First-principles data

Crystal & Symmetry & Method & Result \\
\hline
hexagonal Mo$_{3}$RaTe$_{3}$ & P6$_{3}$/m & r2SCAN+rVV10 & net transport spin polarization along the majority-spin direction 0.0 %; root-mean-square band velocity at E$_{F}$ 3.27 10⁵ m/s; lowest plasma frequency ω$_{p}$ along any direction 0.66 eV; ρ$_{0λ}$ 41.1 10⁻¹⁶ Ω m²; resistivity–mean free path product along the most favorable axis 16.6 10⁻¹⁶ Ω m²; ρλ figure of merit along the least favorable axis 154.5 10⁻¹⁶ Ω m² \\
Hf3AsSe3 & P63/m & r²SCAN & net transport spin polarization along the majority-spin direction 0.0 %; lowest plasma frequency ω$_{p}$ along any direction 1.47 eV; intraband plasma frequency maximised over crystal directions 2.64 eV; ρ$_{0λ}$ 37.9 10⁻¹⁶ Ω m²; resistivity–mean free path product along the most favorable axis 20.1 10⁻¹⁶ Ω m²; ρλ figure of merit along the least favorable axis 68.3 10⁻¹⁶ Ω m² \\
tetragonal AlSb$_{2}$Ti$_{5}$ & I4/mcm & r²SCAN & net transport spin polarization along the majority-spin direction 0.0 %; lowest plasma frequency ω$_{p}$ along any direction 1.73 eV; intraband plasma frequency maximised over crystal directions 3.18 eV; ρ$_{0λ}$ 23.5 10⁻¹⁶ Ω m²; resistivity–mean free path product along the most favorable axis 13.6 10⁻¹⁶ Ω m²; ρλ figure of merit along the least favorable axis 36.9 10⁻¹⁶ Ω m² \\
WCoP & Pnma & r²SCAN & net transport spin polarization along the majority-spin direction 0.0 %; lowest plasma frequency ω$_{p}$ along any direction 1.81 eV; intraband plasma frequency maximised over crystal directions 3.11 eV; ρ$_{0λ}$ 22.1 10⁻¹⁶ Ω m²; resistivity–mean free path product along the most favorable axis 14.8 10⁻¹⁶ Ω m²; ρλ figure of merit along the least favorable axis 43.9 10⁻¹⁶ Ω m² \\
1T-tantalum disulfide & P$\bar{3}$m1 & r²SCAN & net transport spin polarization along the majority-spin direction 0.0 %; lowest plasma frequency ω$_{p}$ along any direction 2.37 eV; intraband plasma frequency maximised over crystal directions 5.75 eV; ρ$_{0λ}$ 13.1 10⁻¹⁶ Ω m²; resistivity–mean free path product along the most favorable axis 9.7 10⁻¹⁶ Ω m²; ρλ figure of merit along the least favorable axis 42.5 10⁻¹⁶ Ω m² \\
hexagonal KS$_{2}$Ti & P6$_{3}$/mmc & r²SCAN & net transport spin polarization along the majority-spin direction 0.0 %; lowest plasma frequency ω$_{p}$ along any direction 0.02 eV; intraband plasma frequency maximised over crystal directions 1.83 eV; ρ$_{0λ}$ 56.4 10⁻¹⁶ Ω m²; resistivity–mean free path product along the most favorable axis 37.6 10⁻¹⁶ Ω m²; root-mean-square band velocity at E$_{F}$ 2.51 10⁵ m/s \\
tetragonal Pd$_{2}$STh$_{2}$ & I4/mmm & r2SCAN+rVV10 & net transport spin polarization along the majority-spin direction 0.0 %; root-mean-square band velocity at E$_{F}$ 5.44 10⁵ m/s; lowest plasma frequency ω$_{p}$ along any direction 0.90 eV; ρ$_{0λ}$ 23.3 10⁻¹⁶ Ω m²; resistivity–mean free path product along the most favorable axis 16.1 10⁻¹⁶ Ω m²; ρλ figure of merit along the least favorable axis 216.5 10⁻¹⁶ Ω m² \\
monoclinic BIrLa & P2$_{1}$/c & PBE & net transport spin polarization along the majority-spin direction 0.0 % \\